{"formula": "α-Al2O3", "sg": "R-3c", "case": "Ge on Al's site next to Si on Al's site, charge +1, spin 1/2, about C1 symmetry, nucleus: O with 3 Al at 1.85 to 1.97 Å and 1 Ge at 1.94 Å, 1.94 Å from the atom with the most spin", "xc": "r2SCAN on HSE06 geometries", "remark": "this charge is never the stable one; the sign means little, as η is near 1", "¹⁷O quadrupole coupling constant [MHz]": 2.47}
{"formula": "monoclinic ZrO2", "case": "Mo on the Zr site (Mo_Zr), charge +1, spin 1/2, about C1 symmetry, nucleus: O with 1 Mo at 1.88 Å and 2 Zr at 2.20 to 2.22 Å, 1.88 Å from the atom with the most spin", "xc": "r2SCAN on HSE06 geometries", "¹⁷O quadrupole coupling constant [MHz]": 3.19, "spin density integrated over the atom's Voronoi cell [electrons]": 0.029}
{"formula": "monoclinic Ga2O3", "case": "Se on the O site (Se_O), charge +3, spin 1/2, on the O site with 3 Ga at a mean 1.91 Å, about C1 symmetry, nucleus: O with 3 Ga at 1.85 to 1.97 Å, 2.95 Å from the atom with the most spin", "xc": "r2SCAN on HSE06 geometries", "remark": "this charge is never the stable one", "¹⁷O quadrupole coupling constant [MHz]": 5.70, "spin density integrated over the atom's Voronoi cell [electrons]": 0.062}
{"formula": "HfO2", "sg": "Pca21", "case": "Zr on Hf's site next to interstitial O, charge -1, spin 1/2, about C1 symmetry, nucleus: O with 3 Hf at 2.05 to 2.15 Å, 2.48 Å from the atom with the most spin", "xc": "r2SCAN on HSE06 geometries", "remark": "this charge is never the stable one; the electron may be partly the host's own", "¹⁷O quadrupole coupling constant [MHz]": 1.79, "spin density integrated over the atom's Voronoi cell [electrons]": 0.035}
{"formula": "bixbyite Y2O3", "case": "Al on the Y site (Al_Y), charge +1, spin 1/2, on the Y site with 6 O at a mean 2.28 Å, about C1 symmetry, nucleus: O with 1 Al at 1.88 Å and 3 Y at 2.40 to 2.54 Å, 2.96 Å from the atom with the most spin", "xc": "r2SCAN on HSE06 geometries", "¹⁷O quadrupole coupling constant [MHz]": -2.33, "spin density integrated over the atom's Voronoi cell [electrons]": 0.044}
{"formula": "ordered Hf0.5Zr0.5O2", "sg": "Pc", "case": "F-Al pair (F_O–Al_Zr), polar orthorhombic phase, Hf and Zr in alternate (001) planes, charge +1, spin 1/2, on the O site with 2 Hf and 1 Zr at a mean 2.11 Å, about C1 symmetry, nucleus: O with 1 Al at 1.97 Å, 1 Zr at 2.08 Å, 1 Hf at 2.23 Å and 1 O at 2.27 Å, 2.27 Å from the atom with the most spin", "xc": "r2SCAN on HSE06 geometries", "remark": "a lower, rearranged state exists", "¹⁷O quadrupole coupling constant [MHz]": -3.48, "spin density integrated over the atom's Voronoi cell [electrons]": 0.275}
{"formula": "tetragonal GeO2", "case": "Ga-Al pair (Ga_Ge–Al_Ge), charge 0, spin 1, about Cs symmetry, nucleus: O with 2 Ge at 1.86 to 1.88 Å and 1 Al at 1.87 Å, 2.62 Å from the atom with the most spin, mean of 2 alike", "xc": "r2SCAN on HSE06 geometries", "¹⁷O quadrupole coupling constant [MHz]": 5.69, "spin density integrated over the atom's Voronoi cell [electrons]": 0.048}
{"formula": "rutile (TiO2)", "case": "Mg-F pair (Mg_Ti–F_O), charge 0, spin 1/2, about C1 symmetry, nucleus: O with 3 Ti at 1.93 to 2.00 Å, 2.71 Å from the atom with the most spin, mean of 2 alike", "xc": "r2SCAN on HSE06 geometries", "remark": "this charge is never the stable one", "¹⁷O quadrupole coupling constant [MHz]": 1.23, "spin density integrated over the atom's Voronoi cell [electrons]": 0.029}
{"formula": "α-quartz SiO2", "case": "Re on the Si site (Re_Si), charge +1, spin 1, about C2 symmetry, nucleus: O with 2 Si at 1.60 to 1.62 Å, 4.14 Å from the atom with the most spin, mean of 2 alike", "xc": "r2SCAN on HSE06 geometries", "¹⁷O quadrupole coupling constant [MHz]": -4.96, "spin density integrated over the atom's Voronoi cell [electrons]": 0.002}
{"formula": "rutile SnO2", "case": "Rh on the Sn site (Rh_Sn), charge +1, spin 1, about D2h symmetry, nucleus: O with 1 Rh at 1.96 Å and 2 Sn at 2.10 to 2.13 Å, 1.96 Å from the atom with the most spin, mean of 4 alike", "xc": "r2SCAN on HSE06 geometries", "remark": "the sign means little, as η is near 1", "¹⁷O quadrupole coupling constant [MHz]": 5.10}
{"formula": "HfSiO4", "sg": "I41/amd", "case": "Si on Hf's site next to interstitial H, charge +2, spin 1/2, about C1 symmetry, nucleus: O with 1 Si at 1.64 Å and 2 Hf at 2.16 to 2.23 Å, 2.5 Å from the atom with the most spin", "xc": "r2SCAN on HSE06 geometries", "¹⁷O quadrupole coupling constant [MHz]": 2.07, "spin density integrated over the atom's Voronoi cell [electrons]": 0.140}
{"formula": "B1 MgO", "case": "vacancy-B pair (v_O–B_Mg), charge 0, spin 1/2, about Cs symmetry, nucleus: O with 5 Mg at 1.98 to 2.06 Å, 2.75 Å from the atom with the most spin", "xc": "r2SCAN on HSE06 geometries", "¹⁷O quadrupole coupling constant [MHz]": 1.21, "spin density integrated over the atom's Voronoi cell [electrons]": 0.020}